Simulation summary

Q: What does r²SCAN+rVV10 give for the (001) surface of Zn3MnS4 (space group I-42m)?
A: The surface formation energy is 0.89 J/m^2.

Task: estimate the DFT (r2SCAN) result for the (001) surface of MnAl2Si (space group P42/mnm) (no spin) (remark: may be polar).
Answer: surface formation energy 1.97 J/m^2

Q: What does strained cells' levels (r²SCAN, without spin-orbit coupling) give for CuAu-ordered InAlAs2?
A: The electron DP constant is 6.7 eV.

Task: estimate the r²SCAN with spin-orbit coupling result for copper beryllium tin telluride (Cu2BeSnTe4) (space group I-4).
Answer: spin-orbit split-off energy ΔSO (r2SCAN) 0.527 eV, VBM spin splitting (r2SCAN) 0.000 meV, coefficient of the k-linear term in the valence-band-edge spin splitting calculated with r2SCAN 0.03 eV Å, proportion of Rashba-type spin texture at the VB edge calculated with r²SCAN 0.00 % and CB-edge spin splitting Δc from r2SCAN 12 meV

Task: estimate the HSE06 with independent particles result for kesterite-type copper magnesium tin selenide (wavelength: 230).
Answer: α_HSE06(230 nm) 72.86 per μm and independent-particle optical dielectric constant from the HSE06 band structure 7.00

Task: estimate the DFT (r2SCAN) result for In2SnSe (space group I-42d).
Answer: total magnetic moment per atom 0.00 Bohr magnetons per atom

Q: What does DFT (r2SCAN) give for titanium tungsten phosphide (TiW3P4) (space group P-6m2)?
A: The shear modulus is 144 GPa and the Young's modulus E is 356 GPa.

Q: What does DFT (r2SCAN) give for lithium scandium sulfide (LiSc3S4) (space group Cmmm)?
A: The room-temperature resistivity is 30.5 uOhm cm.

Q: What does Boltzmann equation in r²SCAN+rVV10 give for Ge2 Se2 Te1 (space group Cc)?
A: The fraction of the phonon thermal conductivity carried by interband tunneling at 300 K (r2SCAN BTE) is 20.02 %, the lattice thermal conductivity anisotropy ratio κ_max/κ_min at 300 K (BTE, r2SCAN) is 1.08, the minimum principal component of κph(300 K) from the BTE at the r²SCAN level is 0.42 W/mK, the mean ratio of phonon line width to phonon frequency at 300 K (DFT-BTE, r2SCAN) is 3.51 % and the BTE-calculated mean phonon thermal conductivity κph at 300 K using the r²SCAN functional is 0.43 W/mK.

Q: What does DFT (r2SCAN) give for vanadium gallium nitride (V3GaN) (space group Cmcm)?
A: The atomic volume is 11.8 Å3/atom.

Task: estimate the rev-vdW-DF2 result for Pd1 Se1 Te1 (space group P-3m1).
Answer: density 7.75 g/cc, formation energy with respect to competing phases 25 meV atom⁻¹ and N(EF) 0.47 per eV per atom

Task: estimate the r²SCAN+rVV10 result for a (130) slab of barium lanthanum oxide (Ba4LaO5) (space group I4).
Answer: surface formation energy 0.56 J/m^2

Task: estimate the DFT (r2SCAN) result for VPd intermetallic (space group P4/mmm).
Answer: enthalpy of formation -0.22 eV atom⁻¹

Task: estimate the r²SCAN+rVV10 result for Cu2ZnSiTe2Se2 (space group Fmm2).
Answer: density 5.60 g/cc, formation energy with respect to competing phases 46 meV atom⁻¹ and atomisation energy per atom 3.45 eV atom⁻¹

Task: estimate the r²SCAN's bands fitted to HSE06's (with spin-orbit coupling) result for Cd4 Se1 Te3 (space group P-43m).
Answer: energy gap Eg of the band structure used, at the HSE06+SOC level 1.17 eV

Task: estimate the DFT (r2SCAN) result for yttrium zirconium nitride (YZr2N3) (space group P-3m1).
Answer: density 6.79 g/cc, formation energy with respect to competing phases 10 meV atom⁻¹, atomisation energy per atom 6.93 eV atom⁻¹ and N(EF) 0.25 per eV per atom

Q: What does DFT (r2SCAN) give for a (121) slab of Au2 Ge1 Mn1 S4 (space group I-4) (remark: perhaps lowered by a distortion)?
A: The surface formation energy is 0.21 J/m^2.

Q: What does HSE06 with spin-orbit coupling where it matters, at 300 K give for magnesium cadmium sulfide (MgCd2S3) (space group Cmc21)?
A: The HSE06 density-of-states hole mass mdh is 1.80 m_0.

Q: What does DFT (r2SCAN) give for bismuth tetratitanate (space group C2/m)?
A: The calculated Kane energy at the minimum direct band gap is 0.02 eV.

Q: What does DFT (r2SCAN) give for K2Zn5As4 (space group Cmcm)?
A: The enthalpy of formation is -0.45 eV atom⁻¹.

Task: estimate the DFT (r2SCAN) result for Y4Zn2O (space group C2/m).
Answer: atomic volume 21.8 Å3/atom

Task: estimate the strained cells' stresses (r²SCAN) result for rubidium tin oxide (Rb2Sn2O3) (space group R-3m).
Answer: longitudinal (P-wave) modulus fed into AMSET 60 GPa

Task: estimate the r²SCAN, with independent particles result for Y2Pd3Sn5 (space group Cmc21).
Answer: optical constant k of the film at 193 nm 2.15 and index of refraction of the film at 193 nm 1.30

Q: What does r²SCAN+rVV10 give for Bi1 N1 Sr4 Te1 (space group P4/nmm)?
A: The calculated energy gap is 1.01 eV.

Q: What does r²SCAN+rVV10 give for magnesium zinc telluride (MgZnTe2) (space group Pmn21)?
A: The atomic volume is 30.7 Å3/atom.

Q: What does r²SCAN+rVV10 give for Au1 Sb1 Te1 (space group C2/c)?
A: The bulk elastic modulus is 38 GPa.

Q: What does hybrid DFT (HSE06) give for thallium tungsten oxide (Tl6WO12) (space group R-3)?
A: The calculated energy gap is 1.37 eV.

Q: What does r²SCAN+rVV10 give for a (01-11) slab of Mg2Ni2Sn intermetallic (space group P-3m1) (no spin)?
A: The workfunction is 3.78 eV.

Q: What does r²SCAN+rVV10 give for lithium hafnium sulfide (LiHf3S6) (space group P-3m1)?
A: The density is 6.04 g/cc, the formation energy with respect to competing phases is 17 meV atom⁻¹, the atomisation energy per atom is 5.79 eV atom⁻¹ and the N(EF) is 0.26 per eV per atom.

Task: estimate the DFT (r2SCAN) result for Al1 Ge1 O5 Y1 (space group Pbam).
Answer: bulk elastic modulus 198 GPa

Q: What does r²SCAN+rVV10 give for a (101) slab of As1 Cs1 Te2 (space group P21/c)?
A: The surface formation energy is 0.25 J/m^2.

Task: estimate the r²SCAN+rVV10 result for Ag1 As1 Ga2 Se2 (space group I-4m2).
Answer: shear modulus 23 GPa and Young's modulus E 62 GPa